compound & space group & system & method & shortest interatomic distance d(Ga–Sb) at the highest stress for pairs that were neighbours before straining [Å] & maximum Ga–Sb bond length at peak stress (bonds as defined in the unstrained crystal) [Å] \\
\hline
GaSb & F-43m & in shear on (111) along [1-10], other stresses relaxed & r2SCAN & 2.63 & 2.73 \\